Calculated properties

RbLiWBr$_6$ (C2/c, No. 15) was studied in r2SCAN+U+rVV10, where its electron effective mass m$_n$* (density of states) equals 3.6 m_0, its N$_C$ (300 K) equals 1.7e+20 cm⁻³, its gap to the next-higher conduction band in the same spin channel equals 1.06 eV, its m$_h$* equals 9.8 m_0, its density-of-states mass m$_d$* for holes equals 10 m_0 and its N$_v$ at 300 K equals 8.1e+20 cm⁻³.

ScNi$_2$Sn$_3$ (I4/mmm, No. 139) was studied in r2SCAN, where its intraband plasma frequency equals 4.22 eV, its √⟨v_F²⟩ equals 5.32 ×10⁵ m/s, its ρ·λ equals 15.6 ×10⁻¹⁶ Ω m², its ω$_p$,min equals 3.08 eV, its plasma frequency along the direction where it is highest equals 4.69 eV and its product of bulk resistivity and mean free path (ρ$_{0λ}$) along the optimal axis equals 12.8 ×10⁻¹⁶ Ω m².

Within r2SCAN + SOC, SrCa$_2$PbS$_4$ (Imma, No. 74) is found to have a SOC-induced valence-band spin splitting of 0.00 meV, an α (VB spin splitting) of 0.00 eV Å, a CB spin splitting of 0.00 meV and a linear spin-splitting coefficient of the conduction band of 0.00 eV Å.

La$_2$PtSi$_2$ (C2/m, No. 12) was studied in r2SCAN, where its shear modulus equals 40.8 GPa, its modulus of elasticity in tension equals 104 GPa, its Poisson's ratio σ equals 0.28, its mass per unit volume equals 7.40 g cm⁻³, its incompressibility K equals 75.4 GPa and its universal anisotropy index A^U equals 0.53.

Within r2SCAN+U, TlFeIrO$_6$ (P312, No. 149) is found to have a Fe spin moment magnitude (with SOC) of 3.91 Bohr magnetons and an Ir spin moment magnitude (with SOC) of 0.90 Bohr magnetons.

ZnInAlTeSe$_3$ (P1, No. 1) was studied in r2SCAN+rVV10, where its bulk modulus K equals 41 GPa.

CsSrMnBr$_5$ (C2/c, No. 15) was studied in r2SCAN+U+rVV10, where its N$_v$ at 300 K equals 4.1e+19 cm⁻³, its separation of the two highest valence bands in the VBM spin channel equals 0.03 eV and its magnitude of the VBM offset between spin channels equals 0.43 eV.

CeEuV2O8 (I-4m2) was studied in r2SCAN, where its N(E$_F$) equals 0.89 per eV per atom.